Task: estimate the r²SCAN result for VFeCo (I4mm).
Answer: colour CIELAB (L*) 78, colour CIELAB (a*) 3, colour CIELAB (b*) -2 and colour CIELAB (C*) 4

Task: estimate the r²SCAN result for InZn3La (Cmme).
Answer: colour CIELAB (L*) 79, colour CIELAB (a*) -1, colour CIELAB (b*) 2 and colour CIELAB (C*) 3

Task: estimate the r²SCAN result for Au3AgLa2Ge4 (P-4m2).
Answer: colour CIELAB (L*) 78, colour CIELAB (a*) -1, colour CIELAB (b*) 0.00 and colour CIELAB (C*) 1

Q: What does r²SCAN give for Al5Cu5Ca2 (Pmmm)?
A: The colour CIELAB (L*) is 80, the colour CIELAB (a*) is -2, the colour CIELAB (b*) is 0.00 and the colour CIELAB (C*) is 2.

Q: What does r²SCAN+rVV10 give for CsScCl3 (P63/mmc)?
A: The colour CIELAB (L*) is 32, the colour CIELAB (a*) is 18, the colour CIELAB (b*) is 4 and the colour CIELAB (C*) is 18.

Q: What does r²SCAN give for ScMn2Ni9 (P4/mmm)?
A: The colour CIELAB (L*) is 82, the colour CIELAB (a*) is -3, the colour CIELAB (b*) is 3 and the colour CIELAB (C*) is 4.

Q: What does r²SCAN give for CrMnAl4 (P4/mmm)?
A: The colour CIELAB (L*) is 75, the colour CIELAB (a*) is 1, the colour CIELAB (b*) is -6 and the colour CIELAB (C*) is 6.

Task: estimate the r²SCAN result for CrMo5Si2 (P-4m2).
Answer: colour CIELAB (L*) 82, colour CIELAB (a*) 0.00, colour CIELAB (b*) 2 and colour CIELAB (C*) 2

Q: What does r²SCAN give for CaScSn2 (Amm2)?
A: The colour CIELAB (L*) is 74, the colour CIELAB (a*) is -3, the colour CIELAB (b*) is -3 and the colour CIELAB (C*) is 4.

Task: estimate the r²SCAN+rVV10 result for NbLa3Sb5 (P6_3/mcm).
Answer: colour CIELAB (L*) 75, colour CIELAB (a*) 2, colour CIELAB (b*) 3 and colour CIELAB (C*) 4

Q: What does r²SCAN give for In3Ca4Ge4 (C2/m)?
A: The colour CIELAB (L*) is 78, the colour CIELAB (a*) is 1, the colour CIELAB (b*) is -3 and the colour CIELAB (C*) is 3.

Task: estimate the r²SCAN result for Ag6YCa5 (Cmmm).
Answer: colour CIELAB (L*) 82, colour CIELAB (a*) -6, colour CIELAB (b*) 14 and colour CIELAB (C*) 15

Task: estimate the r²SCAN result for Ga2Ag4Ca (R-3m).
Answer: colour CIELAB (L*) 92, colour CIELAB (a*) -2, colour CIELAB (b*) 10 and colour CIELAB (C*) 10

Q: What does r²SCAN give for Au4Pd4Ta (I4/mmm)?
A: The colour CIELAB (L*) is 83, the colour CIELAB (a*) is 1, the colour CIELAB (b*) is 3 and the colour CIELAB (C*) is 3.

Q: What does r²SCAN+rVV10 give for Sr4LaTe5 (I4/mmm)?
A: The colour CIELAB (L*) is 48, the colour CIELAB (a*) is 1, the colour CIELAB (b*) is -11 and the colour CIELAB (C*) is 11.

Task: estimate the r²SCAN result for Sr6BiO8 (Fm-3m).
Answer: colour CIELAB (L*) 43, colour CIELAB (a*) -7, colour CIELAB (b*) 6 and colour CIELAB (C*) 10

Q: What does r²SCAN give for ZnNi2Ti5Zr2 (P4/mbm)?
A: The colour CIELAB (L*) is 81, the colour CIELAB (a*) is -1, the colour CIELAB (b*) is 4 and the colour CIELAB (C*) is 4.

Q: What does r²SCAN give for AgIrMg4 (C2/m)?
A: The colour CIELAB (L*) is 79, the colour CIELAB (a*) is 3, the colour CIELAB (b*) is -1 and the colour CIELAB (C*) is 3.

Q: What does r²SCAN+rVV10 give for Tl2GeAs2Te6 (P-3)?
A: The colour CIELAB (L*) is 71, the colour CIELAB (a*) is 2, the colour CIELAB (b*) is -5 and the colour CIELAB (C*) is 5.

Q: What does r²SCAN give for Pt2Mg9La (I4_1/amd)?
A: The colour CIELAB (L*) is 85, the colour CIELAB (a*) is 0.00, the colour CIELAB (b*) is 6 and the colour CIELAB (C*) is 6.

Q: What does r²SCAN give for La2IrGe3 (Pmm2)?
A: The colour CIELAB (L*) is 76, the colour CIELAB (a*) is -1, the colour CIELAB (b*) is 2 and the colour CIELAB (C*) is 2.

Task: estimate the r²SCAN result for TiNiP (P21/m).
Answer: colour CIELAB (L*) 77, colour CIELAB (a*) -1, colour CIELAB (b*) 2 and colour CIELAB (C*) 2

Q: What does r²SCAN give for Ga2ZnIr2NiZr3 (Amm2)?
A: The colour CIELAB (L*) is 78, the colour CIELAB (a*) is 1, the colour CIELAB (b*) is -1 and the colour CIELAB (C*) is 1.

Task: estimate the r²SCAN result for ZnMg2SrSi (I4mm).
Answer: colour CIELAB (L*) 81, colour CIELAB (a*) 0.00, colour CIELAB (b*) 7 and colour CIELAB (C*) 7

Task: estimate the r²SCAN result for GaZn3Ag4Ba2 (P-4m2).
Answer: colour CIELAB (L*) 89, colour CIELAB (a*) -3, colour CIELAB (b*) 2 and colour CIELAB (C*) 4

Q: What does r²SCAN give for Nb5H4 (I4/m)?
A: The colour CIELAB (L*) is 78, the colour CIELAB (a*) is 0.00, the colour CIELAB (b*) is 3 and the colour CIELAB (C*) is 3.

Q: What does r²SCAN give for Y4Ca3S8 (C2/m)?
A: The colour CIELAB (L*) is 32, the colour CIELAB (a*) is -3, the colour CIELAB (b*) is -15 and the colour CIELAB (C*) is 16.

Task: estimate the r²SCAN result for GaPtPdSc (F-43m).
Answer: colour CIELAB (L*) 73, colour CIELAB (a*) 14, colour CIELAB (b*) 14 and colour CIELAB (C*) 20

Q: What does r²SCAN give for BaIrZnAl2 (P4/mmm)?
A: The colour CIELAB (L*) is 72, the colour CIELAB (a*) is -1, the colour CIELAB (b*) is -2 and the colour CIELAB (C*) is 3.

Task: estimate the r²SCAN result for Ga2Zn4Ca3 (C2/m).
Answer: colour CIELAB (L*) 84, colour CIELAB (a*) 1, colour CIELAB (b*) 10 and colour CIELAB (C*) 10

Task: estimate the r²SCAN result for In9MgSc2 (P4/mmm).
Answer: colour CIELAB (L*) 89, colour CIELAB (a*) 0.00, colour CIELAB (b*) 5 and colour CIELAB (C*) 5

Task: estimate the r²SCAN result for GaZn2La (Amm2).
Answer: colour CIELAB (L*) 84, colour CIELAB (a*) -1, colour CIELAB (b*) 1 and colour CIELAB (C*) 1